MoF6 on Si-precovered (8.9 nm⁻²), Si-terminated Mo3Si(110) (1.35 nm² cell) was studied in optB88-vdW//rev-vdW-DF2 (remark: the same calculation in rev-vdW-DF2 missed its lab check on clean surfaces), where its adsorbate binding energy (negative = attractive) equals -1.93 eV and its coverage-induced change in adsorption energy from the clean surface (positive if weaker) equals 0.30 eV.